Simulation summary

Crystal, Theory, Median energy of the optical transitions [eV]
α-SeO2, r²SCAN+rVV10, 7.209